DFT results

PbCuOSe (P4/nmm) (wavelength: 555, thickness: 200) was studied in PBEsol, where its b* equals -6, its chroma equals 9, its flat-surface absorptance averaged over the solar spectrum equals 67 %, its luminous transmittance in daylight (200 nm film) equals 7 %, its energy width of the hyperbolic regime equals 0.00 eV and its polarization contrast in reflectance at 555 nm equals 4 points. Within r2SCAN, VRuIr6 (Pm-3m) (wavelength: 633, thickness: 10) is found to have a b* of -1, a chroma of 1, a flat-surface absorptance averaged over the solar spectrum of 26 %, a luminous transmittance in daylight (10 nm film) of 8 %, an energy width of the hyperbolic regime of 0.00 eV and a polarization contrast in reflectance at 633 nm of 0 points. NbTeSe4 (P2_1/c) (wavelength: 633, thickness: 10) was studied in r2SCAN, where its b* equals 2, its chroma equals 5, its flat-surface absorptance averaged over the solar spectrum equals 54 %, its luminous transmittance in daylight (10 nm film) equals 52 %, its energy width of the hyperbolic regime equals 0.67 eV and its polarization contrast in reflectance at 633 nm equals 14 points. Zr6AsS4 (C2/m) (wavelength: 633, thickness: 10) was studied in r2SCAN, where its b* equals 8, its chroma equals 8, its flat-surface absorptance averaged over the solar spectrum equals 47 %, its luminous transmittance in daylight (10 nm film) equals 32 %, its energy width of the hyperbolic regime equals 0.00 eV and its polarization contrast in reflectance at 633 nm equals 4 points. Re6OsIr (P-6m2) (wavelength: 633, thickness: 10) was studied in r2SCAN, where its b* equals -3, its chroma equals 3, its flat-surface absorptance averaged over the solar spectrum equals 38 %, its luminous transmittance in daylight (10 nm film) equals 21 %, its energy width of the hyperbolic regime equals 0.00 eV and its polarization contrast in reflectance at 633 nm equals 9 points. Within r2SCAN, LiCa3La3Mg6Au8Te6 (P4/nmm) (wavelength: 633, thickness: 10) is found to have a b* of 30, a chroma of 30, a flat-surface absorptance averaged over the solar spectrum of 38 %, a luminous transmittance in daylight (10 nm film) of 55 %, an energy width of the hyperbolic regime of 0.09 eV and a polarization contrast in reflectance at 633 nm of 5 points. Sr3LaCo2H12 (Pn-3m) (wavelength: 555, thickness: 200) was studied in r2SCAN, where its b* equals 10, its chroma equals 11, its flat-surface absorptance averaged over the solar spectrum equals 80 %, its luminous transmittance in daylight (200 nm film) equals 2 %, its energy width of the hyperbolic regime equals 0.00 eV and its polarization contrast in reflectance at 555 nm equals 0 points. ZrBi3N (P2/m) (wavelength: 633, thickness: 10) was studied in r2SCAN, where its b* equals -1, its chroma equals 1, its flat-surface absorptance averaged over the solar spectrum equals 26 %, its luminous transmittance in daylight (10 nm film) equals 15 %, its energy width of the hyperbolic regime equals 0.00 eV and its polarization contrast in reflectance at 633 nm equals 20 points. Within r²SCAN+rVV10, PbYMn2Te8 (Pmma) (wavelength: 633, thickness: 10) is found to have a b* of -10, a chroma of 12, a flat-surface absorptance averaged over the solar spectrum of 54 %, a luminous transmittance in daylight (10 nm film) of 57 %, an energy width of the hyperbolic regime of 0.26 eV and a polarization contrast in reflectance at 633 nm of 24 points. Nb2Be17 (R-3m) (wavelength: 633, thickness: 10) was studied in PBEsol, where its b* equals 4, its chroma equals 4, its flat-surface absorptance averaged over the solar spectrum equals 44 %, its luminous transmittance in daylight (10 nm film) equals 26 %, its energy width of the hyperbolic regime equals 0.00 eV and its polarization contrast in reflectance at 633 nm equals 2 points. Ca4LaIr (I4/m) (wavelength: 633, thickness: 10) was studied in PBEsol, where its b* equals 11, its chroma equals 11, its flat-surface absorptance averaged over the solar spectrum equals 40 %, its luminous transmittance in daylight (10 nm film) equals 42 %, its energy width of the hyperbolic regime equals 0.00 eV and its polarization contrast in reflectance at 633 nm equals 9 points. Ni4AlSi3 (R3) (wavelength: 1240, thickness: 10) was studied in r2SCAN, where its b* equals 1, its chroma equals 2, its flat-surface absorptance averaged over the solar spectrum equals 45 %, its luminous transmittance in daylight (10 nm film) equals 18 %, its energy width of the hyperbolic regime equals 0.00 eV and its polarization contrast in reflectance at 1240 nm equals 9 points. Al28Si6P21 (P-4m2) (wavelength: 555, thickness: 200) was studied in r2SCAN, where its b* equals 0.0, its chroma equals 3, its flat-surface absorptance averaged over the solar spectrum equals 66 %, its luminous transmittance in daylight (200 nm film) equals 0.00 %, its energy width of the hyperbolic regime equals 0.23 eV and its polarization contrast in reflectance at 555 nm equals 24 points. Within r2SCAN, Ta5AlGe2 (I4/mcm) (wavelength: 1240, thickness: 10) is found to have a b* of 4, a chroma of 4, a flat-surface absorptance averaged over the solar spectrum of 45 %, a luminous transmittance in daylight (10 nm film) of 23 %, an energy width of the hyperbolic regime of 0.00 eV and a polarization contrast in reflectance at 1240 nm of 4 points. Rb14Cu30Au15 (P4/mmm) (wavelength: 633, thickness: 10) was studied in r2SCAN, where its b* equals -6, its chroma equals 9, its flat-surface absorptance averaged over the solar spectrum equals 53 %, its luminous transmittance in daylight (10 nm film) equals 61 %, its energy width of the hyperbolic regime equals 0.18 eV and its polarization contrast in reflectance at 633 nm equals 5 points. Ti4ON4 (I4/m) (wavelength: 555, thickness: 200) was studied in PBEsol, where its b* equals -8, its chroma equals 8, its flat-surface absorptance averaged over the solar spectrum equals 54 %, its luminous transmittance in daylight (200 nm film) equals 1 %, its energy width of the hyperbolic regime equals 0.00 eV and its polarization contrast in reflectance at 555 nm equals 13 points. Within r2SCAN, Li3Pt2In3 (P-4m2) (wavelength: 633, thickness: 10) is found to have a b* of 24, a chroma of 27, a flat-surface absorptance averaged over the solar spectrum of 26 %, a luminous transmittance in daylight (10 nm film) of 57 %, an energy width of the hyperbolic regime of 0.00 eV and a polarization contrast in reflectance at 633 nm of 6 points. Within r2SCAN, MoB (I4_1/amd) (wavelength: 1240, thickness: 10) is found to have a b* of 9, a chroma of 9, a flat-surface absorptance averaged over the solar spectrum of 35 %, a luminous transmittance in daylight (10 nm film) of 18 %, an energy width of the hyperbolic regime of 0.00 eV and a polarization contrast in reflectance at 1240 nm of 5 points. Within r2SCAN, Pd5SnGe2 (I4/mcm) (wavelength: 1240, thickness: 10) is found to have a b* of 12, a chroma of 12, a flat-surface absorptance averaged over the solar spectrum of 42 %, a luminous transmittance in daylight (10 nm film) of 27 %, an energy width of the hyperbolic regime of 0.00 eV and a polarization contrast in reflectance at 1240 nm of 12 points. Within r2SCAN, AgCd7Ga27Al5N32 (P3m1) (wavelength: 555, thickness: 200) is found to have a b* of 30, a chroma of 32, a flat-surface absorptance averaged over the solar spectrum of 56 %, a luminous transmittance in daylight (200 nm film) of 0.00 %, an energy width of the hyperbolic regime of 0.25 eV and a polarization contrast in reflectance at 555 nm of 18 points. Au6Ge5S9 (P222_1) (wavelength: 555, thickness: 200) was studied in r²SCAN+rVV10, where its b* equals 11, its chroma equals 15, its flat-surface absorptance averaged over the solar spectrum equals 63 %, its luminous transmittance in daylight (200 nm film) equals 0.00 %, its energy width of the hyperbolic regime equals 0.00 eV and its polarization contrast in reflectance at 555 nm equals 7 points. hexagonal WC (P-6m2) (wavelength: 633, thickness: 10) was studied in PBEsol, where its b* equals -5, its chroma equals 5, its flat-surface absorptance averaged over the solar spectrum equals 55 %, its luminous transmittance in daylight (10 nm film) equals 25 %, its energy width of the hyperbolic regime equals 0.00 eV and its polarization contrast in reflectance at 633 nm equals 5 points.